First-principles data

PBEsol gives S randomly substituted for Al in ScAl3 in Pm-3m (2.9 per 100 lattice sites, or 4% of the Al sites) a smallest nearest-neighbour separation between sulfur atoms of 3.09 Å, a closest S···Sc contact of 2.65 Å, a closest S···Al contact of 2.51 Å, a smallest nearest-neighbour separation between scandium atoms of 3.59 Å, a closest Sc···Al contact of 2.76 Å and a smallest nearest-neighbour separation between aluminum atoms of 2.73 Å.